Calculated properties

monoclinic LaBi3S6 (space group P21/m) was studied in r2SCAN+rVV10, where its calculated density equals 6.13 g/cm3, its energy relative to competing phases equals 3 meV per atom and its atomization energy per atom equals 4.01 eV per atom.

Within DFT (r2SCAN), the (012) surface of Zr2CuAs (space group P21/m) is found to have a surface energy per unit area of 1.53 J/m2.

Within DFT (r2SCAN), trigonal LaGaGe (space group P3m1) is found to have an average energy of a set of vacancies of 1.18 eV.

tetragonal ZnSnSb2(111) (space group I-42d) was studied in r2SCAN+rVV10, where its surface energy per unit area equals 0.70 J/m2.

tetragonal Zr2WSi2(001) (space group P4/mbm) (slab: large) was studied in the study of adsorption in BEEF-vdW (on RPBE's structures), where its BEEF-vdW ensemble uncertainty in the H adsorption energy equals 0.10 eV.

Within hybrid DFT (HSE06), monoclinic SrGa2O4 (space group P21/c) is found to have a formation energy of -2.33 eV per atom.

Within DFT (r2SCAN), orthorhombic HoNiSi (space group Pnma) is found to have a G-modulus of 68 GPa and a tensile modulus of 172 GPa.

Within DFT (r2SCAN), tetragonal InAlP2 (space group P-4m2) is found to have a G-modulus of 42 GPa and a tensile modulus of 107 GPa.

Within DFT (r2SCAN), orthorhombic TmNiGa4(112) (space group Cmcm) (remark: on (112), S next to Ni and Tm, H to Ga and Tm) is found to have a r²SCAN co-adsorption energy of adjacent H2S fragments of -1.44 eV.

tetragonal Li6ZnO4 (space group P42/nmc) was studied in r2SCAN+rVV10, where its magnetic moment equals 0.00 μB per atom.

Pb2SiSe4 (space group P21/c) was studied in r2SCAN+rVV10, where its calculated density equals 6.34 g/cm3, its energy relative to competing phases equals -16 meV per atom and its atomization energy per atom equals 3.73 eV per atom.

monoclinic Na5V2N5 (space group C2/m) was studied in revTPSS, where its calculated density equals 3.13 g/cm3.

Within a fit to the RPA's screening (on r2SCAN's bands), orthorhombic Cu2ZnIn2S5 (space group C2221) is found to have an inverse screening length of 1.25 Å⁻¹.

tetragonal HgCd4Te5(120) (space group I-4) was studied in band alignment in G0W0 (on r2SCAN's bands), where its ionisation energy of the most stable surface (G₀W₀) equals 6.16 eV and its electron affinity from one-shot GW equals 4.78 eV.

Within DFT (r2SCAN), TiPt5Sb (space group P4/mmm) is found to have a cell volume per atom of 17.0 Å^3/atom.

hexagonal Nb2AlB6 (space group P6/mmm) was studied in r2SCAN, harmonic, where its minimum optical phonon frequency at q = 0 (r2SCAN, imaginary given as negative) equals 144 cm⁻¹, its max. phonon frequency at q = 0 (r2SCAN, without NAC) equals 876 cm⁻¹, its lowest phonon frequency at cell-doubling wave vectors from r2SCAN (negative values denote imaginary modes) equals 53 cm⁻¹, its most negative vibrational frequency with the r2SCAN meta-GGA (0 if all frequencies are real) equals 0 cm⁻¹, its maximum phonon frequency (r2SCAN) equals 898 cm⁻¹ and its avg. phonon freq. (DFT, r2SCAN) equals 498 cm⁻¹.